r²SCAN+rVV10 gives the reaction SiH3* + H* → SiH2* + H2(g) (elimination from an adsorbed fragment; the group's H leaves with the other site's H, and its Si atom bonds to that site) at neighbouring atoms of two dimers in one row (Si-SiH3 and Si-H) on otherwise H-passivated Si(001)-2×1 surface (2.36 nm² cell) a product-state bond length of the newly formed Si–Si bond of 2.41 Å.
r²SCAN+rVV10 gives the reaction SiH4(g) → SiH3* + H* (dissociative adsorption) at the two atoms of one dimer (bare Si and bare Si) on clean Si(001)-2×1, with one C atom in the nearest like top site that isn't bonded to the site (2.36 nm² cell) a product-state bond length of the newly formed Si–Si bond of 2.33 Å and a bond distance of the new H-Si bond in the product state of 1.49 Å.